With PBE, we obtain for neutral Li in an interstitial position (Li<sub>i</sub>) in Ge9 Si1 [Cm, No. 8] (simulation box of 30 atoms) a calculated largest gap near E<sub>F</sub> of 0.268 eV and a calculated energy separation between the highest filled and lowest empty states of 0.000 eV.